Simulation summary

DFT (r2SCAN) gives rhombohedral FeF<sub>3</sub> [R-3c] a computed direct band gap of 2.96 eV.